amorphous In-Zn-O with In:Zn = 1:3, O atom (bonded to 2 In and 2 Zn at 1.98 to 2.22 Å), defect-free, melt-quenched sample 5 / LAK on r2SCAN geometries (remark: such values missed their lab check; a learned potential made the glass) / ¹⁷O C_Q -1.64 MHz
4H-SiC [P63mc], B on Si's site next to vanadium (V, which isn't a vacancy) on Si's site, 4H polytype, charge -1, spin 1/2, on the hexagonal site of Si and the quasi-cubic site of Si, about C1 symmetry, nucleus: Si with 4 C at 1.85 to 1.89 Å, 3.11 Å from the atom with the most spin / DD-PBE0 on HSE06 geometries / spin density integrated over the atom's Voronoi cell 0.011 electrons
β-Ga2O3 [C2/m], Ca on Ga's site next to Cl on O's site, charge +1, spin 1/2, on the O site with 3 Ga at a mean 1.91 Å and the Ga site with 6 O at a mean 2.00 Å, about C1 symmetry, nucleus: Ga with 4 O at 1.81 to 1.91 Å, 1.91 Å from the atom with the most spin / PBEsol on HSE06 geometries / ⁶⁹Ga quadrupole coupling constant 23.3 MHz / spin density integrated over the atom's Voronoi cell -0.003 electrons
Ar solute atom at the [1-10]-axis Σ3 symmetric tilt CSL boundary on the (111) plane of bcc Mo, 1 solute atom per 0.69 nm² / r²SCAN (remark: not checked against measurements) / energy change on moving the solute from a substitutional site in bulk Mo to the free-surface site where cleavage leaves it -6.79 eV